{"formula": "C4N5S3", "sg": "P-1", "xc": "TM", "DOS near EF (about ±0.4 eV) [states/eV per atom]": 0.185}
{"formula": "Mn5S6", "sg": "P-31c", "xc": "OFR2", "remark": "not the ground state", "DOS near EF (about ±0.4 eV) [states/eV per atom]": 0.659, "degree of spin polarisation around EF [%]": -12.13, "max. atomic spin moment ms [μ_B]": 3.559}
{"formula": "InGa6As5Bi2", "sg": "Imm2", "case": "(001) plane strained biaxially by +0.75%", "xc": "DFT (r2SCAN)", "DOS near EF (about ±0.4 eV) [states/eV per atom]": 0.061, "total energy per atom referenced to zero strain [meV per atom]": 0.806, "average of the two in-plane principal stresses (tension taken as positive) [GPa]": 0.687}
{"formula": "ScIn2SiS2", "sg": "C2/c", "case": "at a pressure of 1 GPa", "xc": "optB88-vdW", "DOS near EF (about ±0.4 eV) [states/eV per atom]": 0.255}
{"formula": "CrPt", "sg": "P4/mmm", "case": "-1% uniaxial strain along [001]", "xc": "DFT (PBEsol)", "DOS near EF (about ±0.4 eV) [states/eV per atom]": 0.963, "max. atomic spin moment ms [μ_B]": 1.779, "total energy per atom referenced to zero strain [meV per atom]": 1.727, "uniaxial stress (tension positive) [GPa]": -3.553, "experimental value": "unstrained CrPt (CuAu (L1_0) type, P4/mmm): ordered moment 2.24 μB (for Cr, 298 K, neutron diffraction)"}
{"formula": "Sn6TeSe", "sg": "Pmm2", "case": "(010) plane strained biaxially by +1.6%", "xc": "DFT-LDA", "remark": "doubtful", "DOS near EF (about ±0.4 eV) [states/eV per atom]": 0.412, "total energy per atom referenced to zero strain [meV per atom]": 6.012}
{"formula": "TaNiPt", "sg": "C2/m", "case": "at a pressure of 4.5 GPa", "xc": "MS2", "remark": "doubtful: the average over energy may be far from the value at the Fermi level itself, and can even change the other way", "DOS near EF (about ±0.4 eV) [states/eV per atom]": 0.463}
{"formula": "PbO2", "sg": "Pnma", "xc": "DFT (PBEsol)", "DOS near EF (about ±0.4 eV) [states/eV per atom]": 0.573}
{"formula": "MgAgZn2Se4", "sg": "C2", "xc": "r²SCAN+SOC", "DOS near EF (about ±0.4 eV) [states/eV per atom]": 0.565}
{"formula": "SnGePb4", "sg": "P-3m1", "case": "at 3 GPa", "xc": "hybrid DFT (HSE06)", "DOS near EF (about ±0.4 eV) [states/eV per atom]": 0.180}
{"formula": "V2RhAuNi8", "sg": "P-4m2", "xc": "DFT (r2SCAN)", "DOS near EF (about ±0.4 eV) [states/eV per atom]": 1.003}
{"formula": "Ni2AgCu6Sn3", "sg": "Imm2", "case": "at a pressure of 20 GPa", "xc": "WC", "DOS near EF (about ±0.4 eV) [states/eV per atom]": 0.360}
{"formula": "Pd12AuSn3", "sg": "P4/mmm", "case": "uniaxially strained by -1% along [001]", "xc": "DFT (r2SCAN)", "DOS near EF (about ±0.4 eV) [states/eV per atom]": 0.675, "total energy per atom referenced to zero strain [meV per atom]": 0.434, "uniaxial stress (tension positive) [GPa]": -0.836}
{"formula": "Zr3NbAl2C2", "sg": "P-6m2", "xc": "WC", "DOS near EF (about ±0.4 eV) [states/eV per atom]": 0.418}
{"formula": "In4Hf2WO12", "sg": "P1", "xc": "DFT (PBEsol)", "DOS near EF (about ±0.4 eV) [states/eV per atom]": 0.278}
{"formula": "Cu5InF8", "sg": "R-3m", "xc": "MN15-L", "DOS near EF (about ±0.4 eV) [states/eV per atom]": 0.902}
{"formula": "V8FeCoZn2", "sg": "I4/mmm", "xc": "DFT (PBEsol)", "DOS near EF (about ±0.4 eV) [states/eV per atom]": 1.238, "degree of spin polarisation around EF [%]": 7.82, "elastic constant C11 [GPa]": 269.5, "elastic constant C12 [GPa]": 158.5, "elastic constant C13 [GPa]": 155.4, "elastic constant C33 [GPa]": 236.9}
{"formula": "RuCo2Ni2Si10", "sg": "R3m", "xc": "hybrid DFT (HSE06)", "DOS near EF (about ±0.4 eV) [states/eV per atom]": 0.211}
{"formula": "YAl2B5N8", "sg": "P3m1", "xc": "rVV10", "DOS near EF (about ±0.4 eV) [states/eV per atom]": 0.112}
{"formula": "Ba2SrCu3In9", "sg": "Fmm2", "xc": "r²SCAN+D3(BJ)", "DOS near EF (about ±0.4 eV) [states/eV per atom]": 0.402}
{"formula": "Zr4Ni5Pt3Sn4", "sg": "P-43m", "xc": "optB88-vdW", "DOS near EF (about ±0.4 eV) [states/eV per atom]": 0.586}
{"formula": "TaWSSe3", "sg": "P-3m1", "case": "at 4 GPa", "xc": "rVV10", "DOS near EF (about ±0.4 eV) [states/eV per atom]": 0.351}
{"formula": "VF3", "sg": "Pm-3m", "case": "↑↑↓↓", "xc": "DFT (r2SCAN)", "DOS near EF (about ±0.4 eV) [states/eV per atom]": 0.637, "max. atomic spin moment ms [μ_B]": 1.530, "energy relative to the ferromagnetically initialized solution [meV per V atom]": 34.03}
{"formula": "Cr2NiAg", "sg": "P4/mmm", "case": "on the lattice of Cr2NiCu", "xc": "hybrid DFT (HSE06)", "DOS near EF (about ±0.4 eV) [states/eV per atom]": 0.659, "max. atomic spin moment ms [μ_B]": 3.202}